The neutral point defect V(Zn) (next to 4 Rh and 4 Zn) in intermetallic Sr2Rh5Zn5 (Pmmm, No. 47) (supercell size: 24 atoms) was studied in DFT (PBEsol), where its density of states within about 0.4 eV of the Fermi energy equals 0.722 states/eV per atom.

tungsten molybdenum carbide (W4Mo3C7) (P-6m2, No. 187) was studied in hybrid DFT (HSE06), where its density of states within about 0.4 eV of the Fermi energy equals 0.129 states/eV per atom, its modulus of rigidity (Hill average) equals 297.9 GPa, its Young's modulus (Voigt–Reuss–Hill average) equals 719.6 GPa, its elastic stiffness c11 equals 739.9 GPa, its elastic stiffness c12 equals 259.9 GPa and its elastic stiffness c13 equals 172.5 GPa.